First-principles data

1. orthorhombic CsAgSiAs₂ [#67]: r2SCAN meta-GGA cell volume per atom 29.7 A^3/atom